First-principles data

We ran r²SCAN on GaIr5Fe4 (space group P4/mmm) and found that its PDOS(EF) of iron 3d orbitals per eV per atom of Fe is 0.29, its PDOS(EF) of iridium 5d orbitals per eV per atom of Ir is 0.25, its PDOS(EF) of gallium 4s orbitals per eV per atom of Ga is 0.004 and its PDOS(EF) of gallium 4p orbitals per eV per atom of Ga is 0.018.

When SrLaMnTiO6 (space group P2/c) is calculated with r²SCAN+U, the PDOS(EF) of strontium 4d orbitals per eV per atom of Sr is 0.001, the PDOS(EF) of lanthanum 5d orbitals per eV per atom of La is 0.004, the PDOS(EF) of lanthanum 4f orbitals per eV per atom of La is 0.002, the PDOS(EF) of manganese 3d orbitals per eV per atom of Mn is 0.27, the PDOS(EF) of titanium 3d orbitals per eV per atom of Ti is 0.021 and the PDOS(EF) of oxygen 2p orbitals per eV per atom of O is 0.032.

We ran r²SCAN+rVV10 on Mn2V3Te8 (space group C2/m) and found that its PDOS(EF) of manganese 3d orbitals per eV per atom of Mn is 0.15, its PDOS(EF) of vanadium 3d orbitals per eV per atom of V is 0.97, its PDOS(EF) of tellurium 5s orbitals per eV per atom of Te is 0.011 and its PDOS(EF) of tellurium 5p orbitals per eV per atom of Te is 0.31.

When W3GaAl3Ge2 (space group C2) is calculated with r²SCAN, the PDOS(EF) of tungsten 5d orbitals per eV per atom of W is 0.62, the PDOS(EF) of gallium 4s orbitals per eV per atom of Ga is 0.011, the PDOS(EF) of gallium 4p orbitals per eV per atom of Ga is 0.041, the PDOS(EF) of aluminum 3p orbitals per eV per atom of Al is 0.076, the PDOS(EF) of germanium 4s orbitals per eV per atom of Ge is 0.014 and the PDOS(EF) of germanium 4p orbitals per eV per atom of Ge is 0.041.

We ran r²SCAN on LaPt2P2 (space group I4/mmm) and found that its PDOS(EF) of lanthanum 5d orbitals per eV per atom of La is 0.15, its PDOS(EF) of lanthanum 4f orbitals per eV per atom of La is 0.059, its PDOS(EF) of platinum 5d orbitals per eV per atom of Pt is 0.11 and its PDOS(EF) of phosphorus 3p orbitals per eV per atom of P is 0.14.

When Zn15Ag2Zr2 (space group R-3m) is calculated with r²SCAN, the PDOS(EF) of zirconium 4d orbitals per eV per atom of Zr is 1.13, the PDOS(EF) of silver 4d orbitals per eV per atom of Ag is 0.033 and the PDOS(EF) of zinc 3d orbitals per eV per atom of Zn is 0.007.

When Sn4Rh2Sr3 (space group C2/m) is calculated with r²SCAN, the PDOS(EF) of strontium 4d orbitals per eV per atom of Sr is 0.48, the PDOS(EF) of rhodium 4d orbitals per eV per atom of Rh is 0.63, the PDOS(EF) of tin 5s orbitals per eV per atom of Sn is 0.043 and the PDOS(EF) of tin 5p orbitals per eV per atom of Sn is 0.47.

When FeCoSe4 (space group P2_1/c) is calculated with r²SCAN, the PDOS(EF) of cobalt 3d orbitals per eV per atom of Co is 0.51, the PDOS(EF) of iron 3d orbitals per eV per atom of Fe is 0.42 and the PDOS(EF) of selenium 4p orbitals per eV per atom of Se is 0.17.

We ran r²SCAN on BaIr2GeAs (space group I4mm) and found that its PDOS(EF) of barium 5d orbitals per eV per atom of Ba is 0.55, its PDOS(EF) of iridium 5d orbitals per eV per atom of Ir is 0.32, its PDOS(EF) of germanium 4s orbitals per eV per atom of Ge is 0.025, its PDOS(EF) of germanium 4p orbitals per eV per atom of Ge is 0.27, its PDOS(EF) of arsenic 4s orbitals per eV per atom of As is 0.026 and its PDOS(EF) of arsenic 4p orbitals per eV per atom of As is 0.24.

We ran r²SCAN on SnAgCu (space group Immm) and found that its PDOS(EF) of copper 3d orbitals per eV per atom of Cu is 0.10, its PDOS(EF) of silver 4d orbitals per eV per atom of Ag is 0.057, its PDOS(EF) of tin 5s orbitals per eV per atom of Sn is 0.097 and its PDOS(EF) of tin 5p orbitals per eV per atom of Sn is 0.52.

We ran r²SCAN on AlBaGe (space group P6_3/mmc) and found that its PDOS(EF) of barium 5d orbitals per eV per atom of Ba is 0.77, its PDOS(EF) of aluminum 3p orbitals per eV per atom of Al is 0.33, its PDOS(EF) of germanium 4s orbitals per eV per atom of Ge is 0.019 and its PDOS(EF) of germanium 4p orbitals per eV per atom of Ge is 0.17.

We ran r²SCAN on ZnAg4F7 (space group C2/m) and found that its PDOS(EF) of silver 4d orbitals per eV per atom of Ag is 0.80, its PDOS(EF) of zinc 3d orbitals per eV per atom of Zn is 0.020 and its PDOS(EF) of fluorine 2p orbitals per eV per atom of F is 0.21.

We ran r²SCAN on Zr2PS (space group R3m) and found that its PDOS(EF) of zirconium 4d orbitals per eV per atom of Zr is 1.12, its PDOS(EF) of phosphorus 3p orbitals per eV per atom of P is 0.14 and its PDOS(EF) of sulfur 3p orbitals per eV per atom of S is 0.086.

We ran r²SCAN on SnZn4Ca2Ge3 (space group P-4m2) and found that its PDOS(EF) of calcium 3d orbitals per eV per atom of Ca is 0.10, its PDOS(EF) of zinc 3d orbitals per eV per atom of Zn is 0.008, its PDOS(EF) of tin 5s orbitals per eV per atom of Sn is 0.036, its PDOS(EF) of tin 5p orbitals per eV per atom of Sn is 0.24, its PDOS(EF) of germanium 4s orbitals per eV per atom of Ge is 0.020 and its PDOS(EF) of germanium 4p orbitals per eV per atom of Ge is 0.23.

We ran r²SCAN on Pt3Ag2Se8 (space group C2/m) and found that its PDOS(EF) of silver 4d orbitals per eV per atom of Ag is 0.19, its PDOS(EF) of platinum 5d orbitals per eV per atom of Pt is 0.19 and its PDOS(EF) of selenium 4p orbitals per eV per atom of Se is 0.57.

We ran r²SCAN on Pt3Ni7 (space group C2/m) and found that its PDOS(EF) of nickel 3d orbitals per eV per atom of Ni is 1.28 and its PDOS(EF) of platinum 5d orbitals per eV per atom of Pt is 0.48.